Within GGA-PBE, the (0001) surface of hexagonal niobium disilicide (10.9 Å film) is found to have a D(E) averaged from about 0.2 eV below to about 0.2 eV above E_F of 0.756 states/eV per atom.

Within GGA-PBE, the (010) surface of monoclinic HfSi2Zr (space group P21/c) (13.8 Å film) is found to have a D(E) averaged from about 0.2 eV below to about 0.2 eV above E_F of 0.472 states/eV per atom.

Within optB88-vdW, orthorhombic NbO4W (space group Cmmm) is found to have a D(E) averaged from about 0.2 eV below to about 0.2 eV above E_F of 0.477 states/eV per atom.

Within GGA-PBE, AgS (space group C2/c) is found to have a D(E) averaged from about 0.2 eV below to about 0.2 eV above E_F of 0.361 states/eV per atom and an avg. Fermi velocity v_F of 5.937 10⁵ m/s.

The (001) surface of NiB (space group Cmcm) (10.4 Å film) was studied in revPBE, where its D(E) averaged from about 0.2 eV below to about 0.2 eV above E_F equals 0.283 states/eV per atom.

A (100) surface slab of CoFeNi (about 12 Å thick ({0001} on the underlying hexagonal axes), with Pt for the outermost Co) was studied in GGA-PBEsol, where its D(E) averaged from about 0.2 eV below to about 0.2 eV above E_F equals 1.125 states/eV per atom, its spin polarisation of the electronic states near the Fermi level equals -12.22 % and its highest spin magnetic moment among all atomic sites equals 2.234 Bohr magnetons.

Within GGA-PBE, the (010) surface of orthorhombic CoPW (space group Pnma) (5.6 Å film) is found to have a D(E) averaged from about 0.2 eV below to about 0.2 eV above E_F of 0.912 states/eV per atom.

Within GGA-PBE, a (11-20) surface slab of LiPd (about 10 Å thick, with Ag for the outermost Li) (remark: doubtful) is found to have a D(E) averaged from about 0.2 eV below to about 0.2 eV above E_F of 0.399 states/eV per atom.

A (100) surface slab of IrO4Ti (about 10 Å thick ({110} on the underlying tetragonal axes)) was studied in r²SCAN, where its D(E) averaged from about 0.2 eV below to about 0.2 eV above E_F equals 0.524 states/eV per atom.

B2 CuPd (space group Pm-3m) was studied in GGA-PBE (remark: doubtful), where its D(E) averaged from about 0.2 eV below to about 0.2 eV above E_F equals 0.675 states/eV per atom.

orthorhombic Ge3NiPt5Si (space group Amm2) was studied in GGA-PBEsol, where its D(E) averaged from about 0.2 eV below to about 0.2 eV above E_F equals 0.407 states/eV per atom.

triclinic AuCoH4O4 (space group P-1) was studied in rVV10 (remark: doubtful), where its D(E) averaged from about 0.2 eV below to about 0.2 eV above E_F equals 0.196 states/eV per atom and its spin polarisation of the electronic states near the Fermi level equals -65.61 %.

The (110) surface of Li (space group Im-3m) (4.9 Å film) was studied in GGA-PBEsol, where its D(E) averaged from about 0.2 eV below to about 0.2 eV above E_F equals 0.513 states/eV per atom.

Within GGA-PBEsol, the (001) surface of orthorhombic C3NbTa2 (space group Immm) (18.9 Å film) is found to have a D(E) averaged from about 0.2 eV below to about 0.2 eV above E_F of 0.373 states/eV per atom.

Within GGA-PBE, a (11-20) surface slab of calcium disilicide (CaSi2) (about 10 Å thick, with La for the outermost Ca) is found to have a D(E) averaged from about 0.2 eV below to about 0.2 eV above E_F of 0.347 states/eV per atom.

Within r2SCAN+rVV10, a (100) surface slab of sodium iron arsenide (NaFeAs) (about 14 Å thick (on the ordered crystal's own axes)) (remark: doubtful) is found to have a D(E) averaged from about 0.2 eV below to about 0.2 eV above E_F of 0.720 states/eV per atom.

The (100) surface of orthorhombic NbO4Ti (space group Cmmm) (10.0 Å film) was studied in GGA-PBE (remark: doubtful: the average over energy may be far from the value at the Fermi level itself, and can even change the other way), where its D(E) averaged from about 0.2 eV below to about 0.2 eV above E_F equals 0.456 states/eV per atom.

The (110) surface of rock-salt TiN (space group Fm-3m) (4.5 Å film) was studied in WC, where its D(E) averaged from about 0.2 eV below to about 0.2 eV above E_F equals 0.541 states/eV per atom.

Within GGA-PBE, the (11-20) surface of hexagonal HfMoN2 (space group P-6m2) (4.4 Å film) is found to have a D(E) averaged from about 0.2 eV below to about 0.2 eV above E_F of 0.659 states/eV per atom.

Within GGA-PBE, a (101) film of CoSn2 (about 8 Å thick, with Bi for the outermost Sn) is found to have a D(E) averaged from about 0.2 eV below to about 0.2 eV above E_F of 0.817 states/eV per atom.

Within GGA-PBE, the (110) surface of tetragonal Al2CuIr (space group P4/mmm) (6.3 Å film) (remark: doubtful) is found to have a D(E) averaged from about 0.2 eV below to about 0.2 eV above E_F of 0.412 states/eV per atom.

Within GGA-PBE, the (110) surface of MnFeNi2 (space group Pmmm) (8.3 Å film) is found to have a D(E) averaged from about 0.2 eV below to about 0.2 eV above E_F of 0.733 states/eV per atom, a spin polarisation of the electronic states near the Fermi level of -48.78 % and a highest spin magnetic moment among all atomic sites of 3.741 Bohr magnetons.

The (100) surface of tetragonal As2Ru2Sr (space group I4/mmm) (6.2 Å film) was studied in GGA-PBE, where its D(E) averaged from about 0.2 eV below to about 0.2 eV above E_F equals 0.587 states/eV per atom.

Within LDA, the (10-10) surface of rhombohedral N2TiZr (space group R-3m) (3.6 Å film) is found to have a D(E) averaged from about 0.2 eV below to about 0.2 eV above E_F of 0.723 states/eV per atom.